DFT results

monoclinic ZrO2, scandium-lanthanum pair (ScZr–LaZr), charge -1, spin 1/2, about C1 symmetry, nucleus: Zr with 7 O at 2.03 to 2.35 Å, 3.84 Å from the atom with the most spin by DD-PBE0 on HSE06 geometries (remark: this charge is never the stable one; the isotropic part is numerically unsure by about 3 MHz; the isotropic part lacks core polarization) → isotropic ⁹¹Zr hyperfine coupling a -2.25 MHz